Relaxed structures from a DFT study of interstitial Ag at the Cd core of the Frank partial of interstitial type in CdTe (F-43m)

They can include metastable forms and reference structures, such as a clean host or a free molecule. Learned potentials proposed many of the starting structures, and made any amorphous part.

The defect in the dipole's cell (AgCd312Te312, charge +2, net moment 1 μB), relaxed in r2SCAN:
625
Lattice="24.1519 -24.6526 0.0031 23.9229 24.6526 -0.1369 0 0 18.5481" pbc="T T T"
Cd 41.671 2.226 -0.069
Te 25.302 3.316 -0.054
Te 33.558 3.414 -0.093
Cd 28.01 4.248 -0.056
Cd 35.87 5.204 -0.087
Te 19.858 7.136 -0.06
Te 28.037 7.099 -0.083
Cd 22.58 8.011 -0.073
Cd 30.701 8.132 -0.099
Cd 38.498 9.33 -0.131
Te 22.671 10.862 -0.089
Te 30.758 10.996 -0.111
Te 14.628 11.638 -0.051
Cd 25.363 11.793 -0.1
Cd 17.408 12.173 -0.073
Cd 33.287 12.342 -0.117
Te 17.386 15.007 -0.093
Cd 28.077 15.63 -0.12
Te 28.074 18.467 -0.132
Cd 27.916 -18.432 -0.023
Te 27.917 -15.614 -0.022
Cd 30.608 -14.763 -0.02
Te 14.686 -12.499 0.013
Te 30.622 -11.943 -0.027
Te 22.633 -11.828 -0.023
Cd 33.39 -11.356 -0.03
Cd 17.26 -11.241 -0.005
Cd 25.302 -10.846 -0.029
Te 9.504 -9.477 0.01
Te 33.353 -8.493 -0.038
Te 17.362 -8.401 -0.005
Cd 12.05 -8.153 0.03
Te 25.346 -8.004 -0.033
Cd 36.133 -8.001 -0.041
Cd 19.94 -7.158 -0.021
Cd 28.046 -7.102 -0.036
Cd 6.765 -5.107 0.021
Te 36.088 -5.1 -0.032
Te 19.97 -4.299 -0.022
Te 28.122 -4.246 -0.041
Cd 30.859 -3.435 -0.039
Cd 22.643 -3.303 -0.031
Te 6.711 -2.288 0.004
Cd 4.052 -1.395 -0.009
Te 30.899 -0.531 -0.045
Te 22.625 -0.446 -0.037
Cd 17.052 0.313 -0.028
Cd 25.342 0.465 -0.033
Cd 33.536 0.526 -0.022
Te 17.01 3.326 0.022
Cd 19.736 4.253 -0.034
Te 11.846 8.555 0.026
Cd 14.685 8.765 -0.031
Te 12.221 -5.329 0.056
Cd 11.813 5.796 0.3
Cd 37.885 2.11 0.595
Te 8.056 1.557 2.015
Te 43.141 -2.366 2.149
Cd 40.539 -1.411 2.139
Cd 13.661 -1.027 2.096
Cd 39.912 5.765 2.135
Te 40.246 -5.828 2.214
Cd 43.001 -5.179 2.191
Te 16.007 -4.676 2.24
Cd 8.051 -1.24 2.235
Te 35.068 -0.808 2.175
Te 40.22 1.371 2.179
Cd 5.353 2.392 2.192
Cd 45.507 2.398 2.17
Te 12.851 4.108 2.239
Cd 32.115 4.32 2.235
Te 37.392 4.424 2.153
Te 23.956 7.081 2.247
Te 32.098 7.208 2.217
Cd 26.655 8.025 2.237
Cd 34.543 8.717 2.207
Te 26.725 10.871 2.22
Te 18.637 11.072 2.249
Te 34.683 11.55 2.205
Cd 21.368 11.853 2.233
Cd 29.387 11.901 2.211
Te 21.411 14.691 2.218
Te 29.454 14.752 2.198
Cd 24.102 15.595 2.205
Cd 16.089 16 2.231
Cd 32.041 15.96 2.202
Te 24.107 18.429 2.19
Cd 26.76 19.412 2.187
Cd 24.137 23.221 2.172
Te 24.202 -23.262 2.289
Te 21.373 -19.446 2.306
Te 29.187 -19.447 2.281
Cd 24.004 -18.419 2.301
Te 16.007 -16.078 2.306
Te 31.913 -15.75 2.287
Te 23.955 -15.596 2.298
Cd 18.608 -14.902 2.306
Cd 26.615 -14.626 2.29
Te 34.679 -12.354 2.312
Te 18.656 -12.073 2.307
Te 26.634 -11.796 2.291
Cd 13.288 -11.738 2.341
Cd 21.268 -10.923 2.296
Cd 29.334 -10.919 2.289
Te 37.429 -9.061 2.277
Te 21.316 -8.077 2.293
Te 29.378 -8.079 2.282
Cd 15.946 -7.531 2.283
Cd 32.128 -7.347 2.277
Cd 23.985 -7.077 2.288
Te 8.222 -5.863 2.316
Te 32.184 -4.462 2.275
Te 24.04 -4.226 2.279
Cd 34.964 -3.815 2.281
Cd 18.563 -3.394 2.298
Cd 26.742 -3.309 2.279
Te 2.846 -2.405 2.327
Te 18.507 -0.509 2.295
Te 26.782 -0.453 2.273
Cd 29.503 0.448 2.289
Cd 21.209 0.473 2.278
Te 21.16 3.334 2.282
Te 29.442 3.309 2.252
Cd 23.892 4.23 2.269
Cd 15.638 4.587 2.264
Cd 7.683 6.093 2.282
Te 15.83 7.507 2.277
Cd 18.583 8.213 2.26
Cd 13.335 12.719 2.27
Te 13.427 -8.905 2.366
Cd 10.796 -4.597 2.371
Cd 10.527 9.471 2.376
Te 10.865 -1.759 2.463
Cd 37.127 0.081 4.06
Te 39.031 -2.056 4.419
Cd 11.771 5.469 4.448
Cd 38.911 -4.86 4.522
Cd 44.404 -1.421 4.478
Te 3.981 1.441 4.496
Te 44.228 1.385 4.459
Cd 41.583 2.301 4.507
Cd 8.955 2.363 4.542
Te 33.553 3.342 4.548
Cd 35.882 5.024 4.53
Te 41.351 5.087 4.47
Te 35.991 7.874 4.475
Cd 30.709 8.124 4.54
Cd 38.503 9.283 4.488
Te 30.761 10.99 4.529
Cd 25.366 11.8 4.537
Cd 33.294 12.33 4.535
Te 25.425 14.643 4.523
Cd 28.086 15.645 4.515
Cd 20.117 15.685 4.533
Te 20.128 18.509 4.513
Te 28.103 18.485 4.499
Cd 22.811 19.405 4.507
Te 22.867 22.238 4.486
Cd 25.486 -22.243 4.576
Te 25.283 -19.418 4.612
Cd 20.058 -18.523 4.625
Cd 27.924 -18.442 4.6
Te 19.999 -15.715 4.627
Te 27.911 -15.621 4.602
Cd 30.597 -14.765 4.585
Cd 22.632 -14.651 4.618
Te 14.701 -12.537 4.639
Te 30.62 -11.944 4.603
Te 22.632 -11.821 4.618
Cd 33.381 -11.317 4.626
Cd 17.255 -11.228 4.613
Cd 25.302 -10.845 4.611
Te 33.353 -8.468 4.602
Te 17.344 -8.384 4.599
Te 25.346 -8.003 4.607
Cd 36.133 -7.962 4.59
Cd 19.936 -7.173 4.61
Cd 28.047 -7.102 4.603
Cd 6.794 -5.072 4.61
Te 36.084 -5.067 4.601
Te 19.98 -4.313 4.596
Te 28.119 -4.247 4.597
Cd 14.69 -3.929 4.632
Cd 30.855 -3.427 4.594
Cd 22.65 -3.304 4.594
Te 6.824 -2.242 4.579
Cd 4.142 -1.376 4.624
Te 30.946 -0.532 4.585
Te 22.643 -0.447 4.584
Cd 17.099 0.409 4.62
Cd 33.662 0.417 4.585
Cd 25.361 0.462 4.589
Te 25.316 3.314 4.581
Te 16.963 3.365 4.582
Cd 28.028 4.241 4.572
Cd 19.716 4.253 4.591
Te 8.962 5.168 4.606
Te 19.856 7.136 4.581
Te 28.044 7.094 4.551
Cd 22.58 8.01 4.567
Te 11.83 8.316 4.629
Cd 14.636 8.734 4.58
Te 22.676 10.863 4.552
Te 14.591 11.604 4.593
Cd 17.372 12.15 4.564
Te 17.369 14.987 4.554
Te 9.506 -9.486 4.663
Cd 12.029 -8.113 4.686
Te 14.578 -1.072 4.683
Te 12.137 -5.28 4.756
Te 11.698 1.764 4.945
Cd 11.544 -1.095 5.089
Cd 37.706 1.999 5.817
Cd 40.515 -1.385 6.709
Te 40.231 -5.808 6.843
Cd 42.989 -5.168 6.831
Te 43.117 -2.356 6.791
Te 7.661 1.397 6.808
Cd 45.488 2.369 6.782
Cd 39.969 5.803 6.804
Cd 34.591 8.638 6.811
Te 34.705 11.483 6.831
Cd 29.381 11.9 6.841
Te 29.446 14.749 6.834
Cd 24.1 15.6 6.839
Cd 32.023 15.977 6.832
Te 24.114 18.436 6.823
Cd 26.771 19.422 6.813
Cd 24.133 23.243 6.797
Te 24.219 -23.238 6.905
Te 21.366 -19.466 6.94
Te 29.193 -19.396 6.93
Cd 23.994 -18.432 6.925
Te 31.898 -15.704 6.917
Te 23.954 -15.608 6.932
Cd 18.611 -14.872 6.939
Cd 26.618 -14.648 6.926
Te 34.684 -12.391 6.922
Te 18.644 -12.046 6.94
Te 26.624 -11.816 6.928
Cd 29.324 -10.951 6.924
Cd 21.265 -10.916 6.936
Te 37.415 -9.044 6.913
Te 21.31 -8.071 6.932
Te 29.353 -8.11 6.921
Cd 15.974 -7.601 6.946
Cd 32.097 -7.377 6.924
Cd 23.981 -7.073 6.923
Te 16.092 -4.752 6.93
Te 32.125 -4.505 6.918
Te 24.029 -4.222 6.918
Cd 34.906 -3.892 6.946
Cd 18.607 -3.382 6.914
Cd 26.733 -3.309 6.913
Te 2.849 -2.39 6.922
Te 18.548 -0.505 6.914
Te 26.782 -0.454 6.907
Cd 29.514 0.433 6.902
Cd 21.235 0.476 6.899
Te 40.34 1.406 6.856
Cd 5.06 2.448 6.888
Te 21.152 3.337 6.906
Te 29.443 3.297 6.886
Cd 23.885 4.228 6.892
Cd 32.12 4.294 6.87
Te 37.393 4.558 6.901
Cd 7.703 6.156 6.912
Te 23.958 7.078 6.881
Te 32.112 7.183 6.85
Te 15.806 7.493 6.912
Cd 26.656 8.022 6.866
Cd 18.578 8.211 6.898
Cd 10.532 9.413 6.918
Te 26.722 10.868 6.854
Te 18.63 11.07 6.884
Cd 21.362 11.857 6.867
Cd 13.328 12.736 6.91
Te 21.408 14.698 6.854
Cd 16.074 16.018 6.864
Te 16.008 -16.046 6.958
Cd 13.296 -11.776 6.957
Te 13.442 -8.944 6.976
Te 8.162 -5.849 6.959
Cd 8.073 -1.413 6.962
Te 34.842 -0.93 6.955
Cd 15.899 4.538 6.973
Cd 10.693 -4.522 7.089
Te 12.971 4.724 7.104
Te 10.748 -1.753 7.606
Te 12.002 2.143 7.652
Cd 37.084 -0.103 8.494
Te 14.536 -0.912 8.819
Cd 9.204 2.527 8.81
Te 39.056 -2.051 9.045
Cd 38.88 -4.861 9.147
Cd 44.375 -1.432 9.13
Te 44.246 1.384 9.126
Te 41.372 5.105 9.146
Cd 38.508 9.293 9.148
Cd 33.296 12.323 9.131
Te 28.074 18.469 9.14
Cd 22.82 19.42 9.136
Te 22.856 22.253 9.115
Cd 25.431 -22.226 9.247
Te 25.27 -19.404 9.249
Cd 27.912 -18.431 9.249
Te 30.623 -11.943 9.246
Cd 33.392 -11.351 9.244
Cd 25.301 -10.85 9.245
Te 33.354 -8.492 9.235
Te 25.338 -8.01 9.242
Cd 36.126 -7.953 9.238
Cd 28.038 -7.113 9.239
Te 28.1 -4.26 9.234
Cd 14.667 -3.755 9.159
Cd 30.831 -3.434 9.234
Cd 22.64 -3.307 9.238
Te 22.624 -0.449 9.227
Cd 17.053 0.31 9.242
Cd 25.341 0.46 9.215
Te 3.909 1.43 9.233
Cd 41.622 2.327 9.187
Te 25.301 3.311 9.21
Te 33.514 3.298 9.209
Cd 28.012 4.238 9.194
Cd 19.736 4.25 9.237
Cd 35.738 5.069 9.18
Te 9.043 5.267 9.222
Te 19.858 7.134 9.213
Te 28.04 7.091 9.181
Te 35.976 7.888 9.17
Cd 22.58 8.008 9.198
Cd 30.703 8.126 9.154
Cd 14.687 8.77 9.242
Te 22.671 10.86 9.184
Te 30.76 10.99 9.155
Te 14.629 11.644 9.22
Cd 25.361 11.793 9.171
Cd 17.407 12.188 9.204
Te 25.416 14.634 9.157
Te 17.381 15.023 9.183
Cd 28.074 15.632 9.151
Cd 20.129 15.713 9.17
Te 20.13 18.538 9.154
Cd 20.087 -18.51 9.263
Te 19.997 -15.705 9.259
Te 27.916 -15.613 9.251
Cd 30.608 -14.762 9.254
Cd 22.635 -14.654 9.251
Te 14.682 -12.527 9.293
Te 22.631 -11.825 9.252
Cd 17.252 -11.251 9.27
Te 9.51 -9.494 9.273
Te 17.358 -8.409 9.27
Cd 12.055 -8.164 9.298
Cd 19.936 -7.162 9.252
Te 12.225 -5.339 9.326
Cd 6.762 -5.101 9.291
Te 36.063 -5.058 9.28
Te 19.967 -4.302 9.251
Te 6.706 -2.283 9.278
Cd 4.049 -1.389 9.268
Te 30.858 -0.542 9.262
Cd 33.58 0.307 9.277
Te 17.01 3.324 9.294
Te 11.848 8.56 9.3
Cd 11.813 5.802 9.573
Cd 37.666 2.151 9.808
Te 8.057 1.558 11.285
Te 43.027 -2.318 11.436
Cd 40.407 -1.331 11.402
Cd 13.666 -1.028 11.366
Cd 45.509 2.4 11.424
Cd 24.125 23.222 11.438
Te 37.427 -9.057 11.54
Cd 32.127 -7.348 11.548
Te 40.217 -5.792 11.474
Cd 42.972 -5.139 11.464
Te 16.006 -4.68 11.515
Te 32.168 -4.466 11.545
Cd 8.056 -1.239 11.505
Te 26.727 -0.466 11.547
Cd 21.208 0.47 11.545
Te 40.182 1.461 11.512
Cd 5.356 2.395 11.456
Te 29.41 3.306 11.523
Te 12.851 4.114 11.513
Cd 23.89 4.225 11.534
Cd 32.079 4.322 11.495
Cd 15.64 4.587 11.537
Cd 39.975 5.791 11.48
Te 23.955 7.076 11.516
Te 32.083 7.206 11.483
Te 15.832 7.508 11.548
Cd 26.653 8.021 11.498
Cd 18.584 8.213 11.532
Cd 34.526 8.712 11.453
Te 26.724 10.868 11.487
Te 18.639 11.074 11.519
Te 34.682 11.542 11.464
Cd 21.369 11.856 11.504
Cd 29.385 11.901 11.472
Cd 13.337 12.723 11.54
Te 21.411 14.695 11.482
Te 29.455 14.751 11.464
Cd 24.102 15.596 11.476
Cd 16.082 16.032 11.5
Cd 32.041 15.963 11.455
Te 24.106 18.431 11.455
Cd 26.76 19.413 11.459
Te 24.203 -23.26 11.557
Te 21.377 -19.445 11.586
Te 29.188 -19.445 11.551
Cd 24.01 -18.418 11.576
Te 15.999 -16.063 11.612
Te 31.914 -15.748 11.561
Te 23.956 -15.595 11.573
Cd 18.611 -14.897 11.586
Cd 26.616 -14.627 11.564
Te 34.681 -12.351 11.587
Te 18.649 -12.07 11.586
Te 26.634 -11.798 11.565
Cd 13.289 -11.746 11.615
Cd 21.264 -10.925 11.571
Cd 29.334 -10.922 11.561
Te 13.427 -8.912 11.639
Te 21.308 -8.081 11.569
Te 29.376 -8.083 11.557
Cd 15.945 -7.535 11.558
Cd 23.977 -7.084 11.562
Te 8.224 -5.861 11.58
Cd 10.799 -4.597 11.637
Te 24.024 -4.234 11.555
Cd 34.925 -3.71 11.584
Cd 18.562 -3.397 11.572
Cd 26.725 -3.322 11.551
Te 2.835 -2.403 11.598
Te 35.085 -0.763 11.624
Te 18.506 -0.512 11.567
Cd 29.429 0.444 11.55
Te 21.158 3.331 11.553
Te 37.387 4.468 11.559
Cd 7.684 6.096 11.555
Te 10.869 -1.759 11.729
Cd 10.528 9.474 11.651
Cd 37.938 2.252 13.437
Cd 44.386 -1.445 13.735
Cd 33.451 0.417 13.66
Cd 11.77 5.471 13.724
Cd 25.504 -22.239 13.833
Te 36.074 -5.085 13.843
Cd 38.891 -4.885 13.809
Te 6.831 -2.246 13.847
Te 39.035 -2.065 13.762
Te 3.995 1.44 13.763
Te 44.298 1.369 13.751
Cd 41.681 2.284 13.787
Cd 8.956 2.362 13.814
Te 33.49 3.352 13.819
Cd 28.005 4.248 13.84
Te 41.373 5.068 13.801
Te 28.031 7.098 13.822
Cd 22.583 8.007 13.838
Te 35.949 7.951 13.772
Cd 30.691 8.134 13.803
Cd 38.504 9.298 13.802
Te 22.679 10.86 13.82
Te 30.754 10.998 13.795
Cd 25.37 11.796 13.807
Cd 17.374 12.152 13.832
Cd 33.279 12.351 13.778
Te 25.429 14.639 13.791
Te 17.368 14.992 13.812
Cd 28.09 15.641 13.785
Cd 20.117 15.687 13.796
Te 20.127 18.513 13.762
Te 28.108 18.481 13.766
Cd 22.815 19.399 13.775
Te 22.857 22.232 13.751
Te 25.291 -19.416 13.884
Cd 20.079 -18.517 13.911
Cd 27.931 -18.44 13.873
Te 19.998 -15.713 13.906
Te 27.913 -15.62 13.877
Cd 30.599 -14.764 13.86
Cd 22.634 -14.652 13.894
Te 14.694 -12.527 13.925
Te 30.62 -11.942 13.878
Te 22.629 -11.823 13.892
Cd 33.38 -11.32 13.902
Cd 17.254 -11.226 13.896
Cd 25.3 -10.85 13.885
Te 9.499 -9.468 13.923
Te 33.35 -8.469 13.876
Te 17.34 -8.384 13.877
Te 25.341 -8.009 13.882
Cd 36.132 -7.986 13.857
Cd 19.932 -7.176 13.888
Cd 28.041 -7.113 13.876
Cd 6.8 -5.076 13.879
Te 19.974 -4.316 13.873
Te 28.1 -4.258 13.874
Cd 14.689 -3.926 13.905
Cd 30.835 -3.452 13.855
Cd 22.643 -3.309 13.872
Cd 4.15 -1.378 13.886
Te 30.814 -0.55 13.879
Te 22.623 -0.453 13.862
Cd 17.102 0.409 13.893
Cd 25.334 0.462 13.869
Te 25.3 3.313 13.857
Te 16.964 3.365 13.856
Cd 19.718 4.251 13.864
Cd 35.724 5.146 13.878
Te 8.961 5.168 13.879
Te 19.859 7.134 13.852
Te 11.831 8.318 13.903
Cd 14.638 8.731 13.853
Te 14.594 11.601 13.861
Cd 12.026 -8.105 13.952
Te 12.135 -5.274 14.027
Te 14.58 -1.07 13.955
Cd 36.895 -0.249 14.067
Te 11.699 1.764 14.212
Cd 11.543 -1.095 14.357
Cd 24.151 23.236 16.048
Te 40.245 -5.827 16.11
Cd 43.01 -5.206 16.102
Te 43.159 -2.394 16.078
Cd 40.555 -1.458 16.052
Te 40.408 1.329 16.112
Te 7.662 1.395 16.079
Cd 45.559 2.386 16.058
Cd 32.083 4.321 16.149
Te 37.328 4.482 16.114
Cd 39.904 5.742 16.115
Te 32.085 7.21 16.121
Cd 26.654 8.024 16.145
Cd 34.52 8.73 16.084
Te 26.723 10.87 16.129
Te 34.673 11.56 16.098
Cd 21.365 11.852 16.136
Cd 29.384 11.901 16.118
Te 21.411 14.692 16.115
Te 29.447 14.75 16.108
Cd 24.105 15.591 16.108
Cd 16.083 15.998 16.134
Cd 32.025 15.976 16.106
Te 24.122 18.427 16.087
Cd 26.78 19.415 16.082
Te 24.271 -23.244 16.174
Te 21.388 -19.459 16.219
Te 29.194 -19.398 16.205
Cd 24.014 -18.425 16.202
Te 15.999 -16.094 16.248
Te 31.898 -15.706 16.192
Te 23.962 -15.602 16.207
Cd 18.593 -14.894 16.22
Cd 26.625 -14.64 16.202
Te 34.684 -12.394 16.198
Te 18.641 -12.064 16.216
Te 26.631 -11.808 16.202
Cd 13.285 -11.749 16.236
Cd 21.26 -10.925 16.212
Cd 29.331 -10.938 16.199
Te 37.423 -9.061 16.177
Te 21.308 -8.078 16.208
Te 29.367 -8.095 16.195
Cd 15.972 -7.593 16.223
Cd 32.113 -7.36 16.198
Cd 23.978 -7.077 16.199
Te 8.163 -5.849 16.233
Te 16.089 -4.745 16.206
Te 32.155 -4.478 16.183
Te 24.026 -4.226 16.196
Cd 34.949 -3.916 16.185
Cd 18.605 -3.38 16.191
Cd 26.729 -3.313 16.194
Te 2.865 -2.397 16.186
Cd 8.074 -1.416 16.234
Te 34.915 -0.896 16.156
Te 18.545 -0.503 16.192
Te 26.747 -0.456 16.192
Cd 21.232 0.478 16.182
Cd 29.455 0.463 16.209
Cd 5.061 2.446 16.161
Te 21.15 3.339 16.184
Te 29.414 3.317 16.166
Cd 23.882 4.23 16.175
Cd 15.899 4.538 16.247
Cd 7.704 6.153 16.187
Te 23.957 7.08 16.158
Te 15.807 7.491 16.186
Cd 18.579 8.209 16.169
Cd 10.531 9.41 16.193
Te 18.631 11.068 16.152
Cd 13.331 12.72 16.182
Te 13.435 -8.921 16.25
Ag 37.658 1.731 16.263
Cd 10.693 -4.52 16.363
Te 12.97 4.721 16.377
Te 10.75 -1.75 16.876
Te 12 2.14 16.92
Te 14.533 -0.907 18.098
Cd 9.2 2.523 18.085
Cd 36.945 -0.318 18.171
Cd 38.909 -4.93 18.439
Cd 14.665 -3.749 18.437
Te 39.089 -2.12 18.368
Cd 44.445 -1.435 18.39
Te 44.318 1.372 18.379
Te 41.378 5.024 18.401
Te 35.944 8.013 18.407
Te 25.416 14.635 18.433
Cd 20.138 15.686 18.441
Te 20.15 18.508 18.423
Cd 22.835 19.403 18.406
Te 22.912 22.235 18.379
Cd 25.445 -22.228 18.535
Te 25.276 -19.407 18.528
Cd 20.063 -18.528 18.531
Te 19.996 -15.72 18.531
Cd 22.632 -14.66 18.524
Te 3.92 1.424 18.511
Te 9.042 5.263 18.497
